Computed values

r2SCAN predicts that tetragonal SrIr2Al2 (#129) has a density of 9.22 g/cm³, a decomposition energy (negative if stable) of 50 meV per atom, an atomisation energy per atom of 5.42 eV per atom and a DOS at EF of 0.34 per eV per atom.
r2SCAN gives CuGaI4 (I-4) an E_f of -0.48 eV per atom.